Simulation summary

Calculations on TiOS (Cmmm) with MACE-MPA-0 (machine-learned potential) yield a volume per atom of 14.7 Å^3/atom.

Calculations on zinc-blende BeSe (F-43m) (+1.5% shear strain between [110] and [001]) with PBEsol yield an energy difference ΔE with respect to the unstrained lattice of 0.793 meV/atom and a shear component of the stress tensor of 1.004 GPa.

With r²SCAN, we obtain for tetragonal Cu2 Sn2 Th1 (P4/nmm) an E_form of -0.37 eV atom⁻¹.

With GW (G0W0 from PBE), we obtain for orthorhombic Ge1 O8 Zr3 (Amm2) a computed minimum direct band gap of 4.339 eV.